DFT results

Q: What does r2SCAN give for Pt$_{6}$MoNb in Pmm2?
A: The elastic constant (C44) is 119 GPa, the elastic constant (C55) is 84.7 GPa and the elastic constant (C66) is 59.0 GPa.

Task: estimate the r2SCAN result for scandium monoselenide in P6$_{3}$/mmc.
Answer: mean Bader basin volume (Sc) 12.7 Å³ and mean Bader basin volume (Se) 28.7 Å³

Task: estimate the r2SCAN result for IrRu$_{2}$YC in P4/mmm.
Answer: volume 14.3 Å³/atom

Task: estimate the r²SCAN+U+rVV10 shifted to the HSE06 gap result for IrCrCl$_{6}$ in C2.
Answer: refractive index at 589 nm (perpendicular to the ab plane) 2.09, refractive index at 589 nm (along b) 2.26 and refractive index at 589 nm (along a) 2.26

Q: What does r²SCAN+rVV10 give for Fr2YCuBr6 in Fm-3m?
A: The energy above hull is 27 meV/atom, the density is 5.49 g/cm³ and the formation energy with spin-orbit coupling is -1.751 eV/atom.

Task: estimate the r2SCAN result for NbLi$_{8}$O$_{6}$ in P$\bar{1}$.
Answer: elastic constant (C24) -0.7 GPa, elastic constant (C25) -23.1 GPa, elastic constant (C26) -3.7 GPa, elastic constant (C34) 2.5 GPa, elastic constant (C35) -11.4 GPa and elastic constant (C36) 3.1 GPa

Q: What does r2SCAN give for Co$_{2}$VSc$_{2}$ in C2/c?
A: The mean Bader basin volume (Sc) is 11.6 Å³, the mean Bader basin volume (V) is 15.6 Å³ and the mean Bader basin volume (Co) is 20.4 Å³.

Q: What does r2SCAN give for HfCu2Zn in Fm-3m?
A: The electrons per atom (filled shells, Hf 5d) is 3.7, the band centre from the Fermi level (filled shells, Hf 5d) is -2.45 eV, the electrons per atom (filled shells, Cu 3d) is 9.7, the band centre from the Fermi level (filled shells, Cu 3d) is -3.49 eV, the electrons per atom (filled shells, Zn 3d) is 9.9 and the band centre from the Fermi level (filled shells, Zn 3d) is -7.22 eV.